Calculated properties

[HSE06] HfO₂ in Pca2₁, +3% biaxial strain in the (001) plane, other dimensions held: computed band gap = 6.1 eV; vs experiment: unstrained HfO2 (phase not stated): band gap = 5.68 eV (approximate value)
[PBEsol] cubic GaN: density = 6.110 g/cm³, mean distance to the nearest neighbour = 1.948 Å, lattice constant a = 4.498 Å, mean distance from the N site to its 4 nearest neighbours = 1.948 Å; vs experiment: density = 6.095 g/cm³ (zincblende), a = 4.52 Å (cubic, 300 K)
[PBE+U] CsCaMnF₆ in Imma: largest spin moment on one atom = 3.810 μB
[r²SCAN+rVV10] Hf₂ZrCN₂ in C2 (remark: doubtful: it includes the strain energy of another functional's geometry): energy of formation = -1.8 eV/atom
[PET-MAD-S 1.6 (machine-learned potential)] AgGaB₄C₄ in P2/m: volume = 10 Å³/atom
[LAK] ZrSSe, nanosheet: computed band gap = 1.4 eV
[PBE] InAs: shear modulus (Hill average) = 25.24 GPa, Young's modulus (Hill average) = 64.51 GPa, elastic constant C11 = 70.44 GPa, elastic constant C12 = 37.33 GPa, elastic constant C44 = 33.49 GPa, Poisson's ratio (Hill average) = 0.278; vs experiment: shear modulus = 30.5 GPa (isotropic average), Young's modulus = 76 GPa (polycrystal), C11 = 83.3 GPa (single crystal, 300 K), C12 = 45.26 GPa (zincblende, 298 K, n-type, ultrasound), C44 = 39.6 GPa (single crystal, 298 K, adiabatic), Poisson's ratio = 0.28 (polycrystal)
[PBEsol] InSe, nanosheet: electron affinity = 4.4 eV
[LDA] ordered HfSSe₀.₅Te₀.₅ in P3m1: density of states within about 0.2 eV of the Fermi level = 0.415 states/eV per atom
[PBEsol] Hf2WTiO8 in Cmm2, -2.4% uniaxial strain along [001]: density of states within about 0.4 eV of the Fermi level = 0.367 states/eV per atom, spin polarisation near the Fermi level = 47.42 %, largest spin moment on one atom = 0.967 μB, energy relative to the unstrained cell = 6.981 meV/atom, uniaxial stress, positive in tension = -7.419 GPa
[HSE06] rhombohedral Al4C3 in R-3m: computed smallest direct gap = 2.907 eV
[GW (G₀W₀@PBE)] ordered LiCd₀.₅Zn₀.₅P in R3m: computed smallest direct gap = 1.661 eV
[PET-OMat-S (machine-learned potential)] Ir3Ni5Ge2Si6 in Pm, +2% biaxial strain in the (001) plane: energy relative to the unstrained cell = 7.855 meV/atom, mean in-plane stress, positive in tension = 4.544 GPa
[PET-OMat-S (machine-learned potential)] ordered PtS₀.₇₅Se₀.₇₅Te₀.₅ in Pm, +0.8% uniaxial strain along [010] (remark: doubtful: it relaxed to a cell whose proportions differ from the given one's by over 8%): volume = 24 Å³/atom
[PBEsol] Na₃ScI₆ in Fm3̄m, at 3 GPa: volume = 35 Å³/atom
[PBE+D3(BJ)] BiTeCl in P6₃mc, -0.8% biaxial strain in the (0001) plane (remark: doubtful): mean electronic relative permittivity = 9.483, long-wavelength refractive index (mean over directions) = 3.079